Calculations on C20H14SSe (P-1) with r²SCAN+rVV10 yield a computed band gap Eg of 3.71 eV.

With r2SCAN meta-GGA, we obtain for RbLi2AsS4 (I-42m) a hole effective mass in the ab plane of 2.5 m0 and a hole eff. mass (c direction) of 2.9 m0.

With r2SCAN meta-GGA, we obtain for Sc3MnGa2 (Cmmm) a modulus of rigidity of 40.2 GPa, a Young's modulus of elasticity of 103 GPa, a Poisson ratio of 0.28, a ρ_calc of 4.82 g cm⁻³, a K of 78.5 GPa and a universal anisotropy index (5G_V/GR + KV/KR − 6) of 2.5.

Calculations on CaAu2P4 (Fddd) with r2SCAN meta-GGA yield an optical dielectric constant (real part, 633 nm) of 18 and an imaginary relative permittivity (2nk) at 633 nm of 4.6.

With r²SCAN+U, we obtain for quadruple perovskite BiCu3Cr4O12 (Im-3) an electron effective mass of 3.90 m0.

With r2SCAN meta-GGA, we obtain for La2RhIr3Si4 (P-4m2) a mean Bader atomic volume of lanthanum of 20.0 Å^3, a mean Bader atomic volume of rhodium of 18.4 Å^3, a mean Bader atomic volume of iridium of 21.6 Å^3 and a mean Bader atomic volume of silicon of 13.3 Å^3.

With r2SCAN meta-GGA, we obtain for BaIr2Zn2 (I4/mmm) a Ba 5d PDOS at EF (states/eV/Ba atom) of 0.13, an Ir 5d PDOS at EF (states/eV/Ir atom) of 0.28 and a Zn 3d PDOS at EF (states/eV/Zn atom) of 0.008.

Calculations on Sc4Rh2Pd (R-3m) with r2SCAN meta-GGA yield a mean Bader atomic volume of scandium of 11.8 Å^3, a mean Bader atomic volume of rhodium of 31.1 Å^3 and a mean Bader atomic volume of palladium of 22.7 Å^3.